Simulation summary

Crystal; Space group; Case; Method; Electron affinity [eV]
Ag3MnSc3S8; R-3m, rhombohedral; (0001)-oriented surface, outermost layer a half layer of Ag, subsurface 4 S, from the bulk band edges; hybrid DFT (HSE06); 4.11
SrLaAgTe3; Cmcm, orthorhombic; (0 1 1)-oriented surface, outermost layer Ag, subsurface Te, from the bulk band edges; hybrid DFT (HSE06); 4.17